According to DFT-r2SCAN, Cu₃GeSe₂S₂ [Fmm2] has a reflectivity (450 nm) of 22 %, a reflectivity (550 nm) of 24 %, a reflectivity (633 nm) of 24 % and a reflectivity (650 nm) of 24 %.